Computed values

Cu2GeO3 (Cc) was studied in r2SCAN meta-GGA, where its ΔH$_f$ equals -1.0 eV/atom. R-Nb2O5 (C2/m) was studied in BLYP (remark: doubtful: it includes the strain energy of another functional's geometry), where its ΔH$_f$ equals -2.8 eV/atom. Experiment gives Nb2O5 (phase not stated) a formation enthalpy of -455.2 kcal/mol, or -2.82 eV/atom (298 K, combustion calorimetry). Within r2SCAN+SOC, RuRh (P$\bar{3}$m1) (remark: doubtful: it includes the strain energy of another functional's geometry) is found to have a ΔH$_f$ of 0.0 eV/atom. ScTaCo$_2$Bi$_2$ (Pmn2$_1$) was studied in r2SCAN+rVV10, where its ΔH$_f$ equals -0.3 eV/atom. chalcopyrite LiGaTe$_2$ (I$\bar{4}$2d) was studied in DFT-LDA, where its ΔH$_f$ equals -0.6 eV/atom. Within r2SCAN meta-GGA, CoNi3Pt4 (P1) is found to have a ΔH$_f$ of -0.1 eV/atom. Within BLYP, Sc$_6$Cu$_4$AlIn (I4/mmm) (remark: doubtful: it includes the strain energy of another functional's geometry) is found to have a ΔH$_f$ of -0.3 eV/atom. KNa4I5 (Immm) was studied in DFT (PBEsol), where its ΔH$_f$ equals -1.5 eV/atom.